| formula | symmetry | case | method | remark | result |
|---|---|---|---|---|---|
| Si₃H₈* → SiH₃SiH₂SiH₂* + H* step on Si-terminated t-WSi₂(112) at a CO precoverage of 9.6 nm⁻² | - | surface cell area 1.24 nm² | optB88-vdW//rev-vdW-DF2 | the same calculation in rev-vdW-DF2 missed its lab check on clean surfaces' barriers; the layer has a lower arrangement that the search missed; the surface itself rearranges; counts from the reactant's rearranged layer; the top may be too high, as its layer is in a higher form than the reactant's; the search may have missed a lower arrangement of the layer; may include a further rebuilding of the surface; the layer is metastable; only an estimate, as no saddle converged; it binds differently on the clean surface; the top lies below the separated reactants or products | ΔE_TS relative to the clean surface (gas-phase reference for both) 1.04 eV |
| subsurface N_i beneath Al/Ru-terminated RuAl(110) | - | 4 N adatoms per cell (5.3 nm⁻²), the most weakly bound one moved to its preferred site between 2.15 and 4.3 Å deep while the rest remain adsorbed | rev-vdW-DF2 | this method missed its lab check on pure metals | relative energy vs. surface N 0.85 eV |
| interstitial H near the interface of Al2O3 on cation-terminated In0.5Ga0.5As(001) | - | 0.1 Å into the amorphous Al2O3 from interface 1, the upper cation-terminated (001) face of In0.5Ga0.5As against Al2O3, bonded to 1 O at charge +1, bonded to 1 O at charge -1 | HISS | one site in one model; one charge is only metastable; the H stays a proton, with its electrons on the stack's own atoms; the same calculation in HSE06 missed its lab check | +1/0 trap level above the In₀.₅Ga₀.₅As valence band edge 1.44 eV; +1/-1 trap level above the In₀.₅Ga₀.₅As valence band edge 1.24 eV; 0/-1 trap level above the In₀.₅Ga₀.₅As valence band edge 1.04 eV |
| the aqueous cleavage of the Si-B bond of SiH2(OH)-BH3⁻ (a cluster model of boron-doped silicon) by water (helped by NH3) | - | 3 further explicit waters, etchant at 1 mol/L, direct path with no adduct | LC-ωPBE-D3(BJ)/SMD//B3LYP-D4 | this method missed its lab check | effective activation Gibbs energy at 25 °C (maximum rise above the lowest preceding minimum, reactants included) 141.8 kJ/mol; log10 of the Eyring rate constant per bond (s⁻¹) at 25 °C and 1 M etchant -12.0 |
| hexagonal TaSi₂ | P6₂22 | freestanding nanowire (growth direction [2-1-10], diameter 0.59 nm), longitudinal transport at 300 K, one 9-atom Ta₃Si₆ unit per period | PBEsol + non-self-consistent spin-orbit coupling on rescaled r²SCAN geometries | not checked against measurements; partly reconstructed from the ideal cut; very sensitive to the Fermi level | G_ball (ΔE_F = -0.2 eV) 2.83 G₀; G_ball (ΔE_F = -0.1 eV) 1.63 G₀; G_ball (ΔE_F = +0.1 eV) 1.03 G₀; G_ball (ΔE_F = +0.2 eV) 1.71 G₀ |
| 4H-SiC | P6₃mc | pair made of vanadium substituting for Si and a Si monovacancy, 4H polytype, charge -1, spin 1, on the hexagonal site of Si and the quasi-cubic site of Si, about Cs symmetry, nucleus: Si with 4 C at 1.84 to 1.90 Å, 1.84 Å from the atom with the most spin, mean of 2 alike | DD-PBE0 on HSE06 geometries | the isotropic part lacks core polarization | isotropic ²⁹Si hyperfine parameter A_iso 11.4 MHz; anisotropic HF interaction constant b for ²⁹Si (defined by A∥ = a + 2b) -0.44 MHz |
| reaction SiHCl3* → SiHCl2* + Cl* on Si-terminated IrSi(011) (axes b < a < c) precovered with 3.8 PF3 per nm² | - | surface cell area 1.57 nm² | RPBE//rev-vdW-DF2 | a lower path, on which other bonds change too, may exist; the clean surface's value is doubtful | ΔE_TS relative to the clean surface (gas-phase reference for both) 1.98 eV |
| amorphous Ti72Al18N10 | - | melt-quenched | LDA on PBEsol geometries | one sample is partly crystalline; a learned potential made the glass | density of states at the Fermi energy N(E_F) 1.1 states/(eV atom) |
| gaseous MoO2 | - | name: molybdenum dioxide | binary-encounter-Bethe (BEB) theory on G0W0 levels//ωB97X-D3(BJ) | not checked against measurements | σ_ion (total, electron impact, 70 eV) 8.47 Å²; σ_ion (total, electron impact, 100 eV) 8.48 Å²; σ_ion (total, electron impact, 200 eV) 7.10 Å²; σ_ion (total, electron impact, 500 eV) 4.37 Å²; σ_ion (total, electron impact, 1000 eV) 2.70 Å² |
| hexagonal HfB₂ | P6/mmm | Nb(Hf) | PBEsol on r²SCAN geometries | not checked against measurements; may not be converged with the cell's size | solution energy of Nb relative to bulk Nb and bulk Hf 0.83 eV |
| solid Rh(C12H15Si)(cod) (C12H15Si has SMILES C[Si](C)(C)[c-]1ccc2ccccc21) | - | molecular crystal, space group Pbca, 8 formula units per primitive cell, hypothetical packing copied from the Co analogue | PBE0-D4//rev-vdW-DF2 | the same calculation in rev-vdW-DF2 missed its lab check on differences between like compounds | static sublimation energy without vibrational contributions 113.9 kJ/mol; ΔH_subl at 298 K (est., static energy less 2RT) 108.9 kJ/mol; D4 term of the sublimation energy excluding zero-point and thermal effects 135.2 kJ/mol |
| a-SiC:H with 42 at.% H (modeled as Si₄₀C₄₄H₆₀) | - | reaction Si-CH3 + CH3OH → Si-OCH3 + CH4 of one molecule with one Si-CH3 bond, a single Si–C bond of 1.87 Å picked for a low-lying TS, where the attacked Si has 1 H and 3 C neighbours and the leaving C has 3 H and 1 Si, inclined at 107°, 112° and 114° to the bond | rev-vdW-DF2 on r²SCAN+rVV10 geometries | barely checked against measurements; the glass is a bond-switching model; probably about 0.2 eV too low, to judge by coupled cluster on molecules | energy of the transition state with respect to the separated reactants (free molecule and glass) 1.65 eV; activation energy E_a from the lowest-energy pre-reaction state at the bond 1.65 eV |
| diamond-cubic Ge | - | Si(Ge)–Hᵢ, at the measured lattice, charge 0, spin 1/2, about C3v symmetry, nucleus: Ge with 4 Ge at 2.44 to 2.45 Å, 5.91 Å from the atom with the most spin, mean of 3 alike | PBEsol on HSE06 geometries | this charge is never the stable one; probably depends on the cell's size | atomic spin population (Voronoi partitioning) 0.009 electrons |
| polar orthorhombic Hf₀.₅Zr₀.₅O₂ (space group 29) with cation-site Y at 12.5% and compensating O vacancies on 3.12% of the O sublattice | - | (111) epitaxial film, biaxial strain of 0%, alloy modelled by one Hf₁₄Zr₁₄Y₄O₆₂ SQS, spatially uniform switching by oxygen transit through the metal planes, via Pbcm | r²SCAN+rVV10 | not checked against measurements | energy barrier to polarisation reversal, ΔE_b 171.1 meV per formula unit; energy difference between the reversed and initial states at fixed dopant positions 21.9 meV per formula unit; spontaneous polarization P_s (half the switched charge along c) 70.7 μC/cm2; spontaneous polarization P_s perpendicular to the film plane 41.1 μC/cm2 |
| hexagonal Zr | P6₃/mmc | La(Zr) | RPBE on r²SCAN geometries | not checked against measurements | E_sol(La) vs. bulk La 0.77 eV |
| abstraction MoCl₄(g) + SiCl₃(g) → MoCl₃(g) + SiCl₄(g) | - | - | ωB97X-D3(BJ) | - | reaction entropy change ΔS at 298 K and a pressure of 1 bar -15.6 J/(mol K); zero-point energy difference (products minus reactants) 2.1 kJ/mol |
| cubic Ta | Im-3m | freestanding nanowire (growth direction [110], diameter 1.54 nm), 48 atoms per unit cell | RPBE on rescaled r²SCAN geometries | functionals differ widely on its moments | maximum atomic magnetic moment 0.00 Bohr magnetons |
| ordered Hf₀.₅Zr₀.₅O₂ | Pc | Ge(Hf), total magnetic moment 1 μB for q = +1 and 0 μB for q = 0 | r2SCAN | from an extrapolated curve; such values missed their lab check | Franck–Condon relaxation energy in charge state +1 after a vertical transition from charge state 0 1.00 eV; S (q = +1, from the q = 0 geometry) 33 |
| Al(CH₂CHCH₂)(C₂H₅)₂ adsorbed on the Al-terminated NiAl(100) surface | - | - | detailed balance with unit sticking on rev-vdW-DF2 | this method missed its lab check on binding energies; some starts fell apart, so it may be short-lived | log10(k_des/s⁻¹) at 200 °C -9.9; log10(k_des/s⁻¹) at 300 °C -4.7; log10(k_des/s⁻¹) at 400 °C -1.1 |
| cubic InP | F-43m | B(In)–Hᵢ, charge +1, C3v symmetry, local vibrational mode: the 3rd highest of 10, a bend or wag of H across its bond to P, 2-fold degenerate | HSE06 at r²SCAN's lattice | - | vibrational wavenumber in the harmonic approximation using a cell with 64 sites and a single k point 585 cm^-1 |
| ZrC | Fm-3m | Cd on C's site | RPBE on r²SCAN geometries | not checked against measurements | solution energy of Cd relative to bulk Cd and diamond 5.03 eV |
| aqueous cleavage of the Sn-O bond of Sn(OH)3-OSn(OH)2CH3 (a cluster model of a tin-oxo resist) by HF with H3O⁺ | - | with 3 extra waters treated explicitly, 1 mol L⁻¹ preassembled etchant, metal first coordinates the incoming group | ωB97M-V/SMD//B3LYP-D4 | this method missed its lab check; the change with temperature is unreliable; the metal has fewer neighbors than in many solids, so may react far more easily than its film; the metal may hold too few waters; ωB97M-V's barriers on metals are below measured ones; forms with a further bridge, which can be much lower, were left out | log10 of the Eyring rate constant per bond (s⁻¹) at 80 °C and 1 M preassociated etchant 5.5 |
| reaction Ru(acac)3* → Ru(CH₃C(O)CHC(CH₂)O)(acac)2* + H* on Ru(0001) precovered with 3.1 C₂H₅ per nm² | - | 1.59 nm² cell, acac: acetylacetonate | r²SCAN+rVV10//rev-vdW-DF2 | the same calculation in rev-vdW-DF2 missed its lab check on clean surfaces' barriers; any barrier to entering the layer is left out | TS energy vs. gas-phase reactant -2.71 eV |
| Al_Ta in the TaN(001)/a-SiO₂/TaN(001) stack with 4.0 excess O per nm² | - | distance to the outermost electrode plane 2.1 Å, interface 1, neighbours: 5 N, 1 O, sheet density 8.0×10¹³ cm⁻² | PBEsol | one site in one model; the defect moves or rebonds away from this site; includes another atom's leaving its site; another form of the defect shifts it differently; only its sign was checked against measurements | change in electron barrier height, ΔΦ_B,n (positive = higher EWF) -1.23 eV |
| rutile SnO₂ | P4₂/mnm | Au(Sn), total magnetic moment 0 μB for q = +1 and 1 μB for q = 0 | r2SCAN | the carrier changes its orbital on the way; from an extrapolated curve; such barriers missed their lab check, and real ones can be far lower | classical e⁻ capture barrier (CCD curve crossing, q_initial = +1) 0.04 eV |
| HfO2 | Pca21 | Al on Hf's site next to Si on Hf's site, in its lowest form at each charge | HSE06 | not checked against measurements | defect level E(-1/-3) − E_v, hydrostatic strain with ΔV/V₀ = -1.5% 5.276 eV; defect level E(-1/-3) − E_v, hydrostatic strain with ΔV/V₀ = +1.5% 5.115 eV; (-1/-3) charge transition level above the VBM at -2% biaxial strain in the (001) plane 5.353 eV; (-1/-3) charge transition level above the VBM at +2% biaxial strain in the (001) plane 5.027 eV; (-1/-3) charge transition level above the VBM at -1% strain under uniaxial stress along [100] 5.158 eV; (-1/-3) charge transition level above the VBM at +1% strain under uniaxial stress along [100] 5.229 eV |
| V_Ge near the SiO₂/Ge(001) interface | - | 3.4 Å into the Ge from interface 1, Ge coordination 4 | HSE06 | one site in one model; one charge is only metastable; a nearby site is lower; a lower state of another sort isn't counted; not converged with the cell's size; this method missed its lab check; includes rebonding | energy level above the valence band of germanium for a vertical change of charge state from 0 to -1 0.47 eV; E(q = -1, geometry of q = 0) − E(q = -1, relaxed geometry) 0.54 eV; energy level above the valence band of germanium for a vertical change of charge state from -1 to 0 -0.09 eV; E(q = 0, geometry of q = -1) − E(q = 0, relaxed geometry) 0.02 eV; ΔQ between the relaxed geometries of charge states 0 and -1 14.3 amu^½ Å |
| a-Ga-Zn-O (cation ratio Ga:Zn = 2:1) | - | Ga atom (bonded to 5 O; to 4 O without the defect; 2.43 Å from the defect) at interstitial H (charge -1; as a hydroxyl; nearest metals Ga at 2.4 Å, Ga at 2.4 Å, Ga at 2.7 Å, Zn at 2.8 Å and Ga at 3.1 Å) | r2SCAN | such values missed their lab check; a learned potential made the glass; metals trap two of the electrons; includes a lasting rearrangement of the glass | ⁷¹Ga quadrupolar coupling constant C_Q -11.4 MHz; quadrupolar asymmetry 0.73 |
| HfF4(100) with one added HfF4 unit | - | reaction HfI3* + F* + HI(g) → HfI4* + HF(g) at the added Hf atom (originally bonded to 6 F), 1.52 nm² cell | r²SCAN+rVV10 | not checked against measurements | ligand uptake energy (negative = exothermic) 0.81 eV |
| Ge_Al substitution at the CSL Σ5 (310)[001] symmetric tilt boundary in θ CuAl₂ | - | solute coverage of one atom per 0.91 nm² | RPBE | not checked against measurements | E_seg,min (from a substitutional site in bulk CuAl₂, negative if bound) -0.13 eV |
| a free-standing (10-10) film of 6 cation layers cut from wurtzite (P63mc) GaN | - | 2×1 cell, bare, doped with 1 Al for Ga per 33 Å² cell, dopants in the second cation layer | r²SCAN+rVV10 | this method missed its lab check | E_seg (referenced to the film center, negative if favorable) 0.000 eV per Al |
| β-Ga2O3 | C2/m | N on O's site next to a vacancy of Ga, on the Ga site with 4 O neighbours at a mean 1.84 Å and the O site with 3 Ga neighbours at a mean 1.87 Å, net spin 0 μB at charge -2 and 1 μB at charge -3 | HISS | one charge is never the lowest (negative U); the pair isn't bound at some charges; this method missed its lab check | (3-/2-) level relative to the valence band maximum 3.45 eV; (3-/2-) level's depth below the conduction band minimum 1.94 eV |